Calculated properties

4H-SiC, substitutional Bi on the C site (Bi<sub>C</sub>), 4H polytype, hexagonal (h) C site, charge +1, no free-carrier scattering, 1e20 defects/cm³, averaged over directions
functional: r²SCAN + T-matrix and Boltzmann transport
remark: this method missed its lab check on dopants that give free carriers; the defect's scattering is probably a little low
relative reduction in κ<sub>ph</sub> (300 K): 72 %
additional thermal resistivity at 300 K: 5.9 m K/kW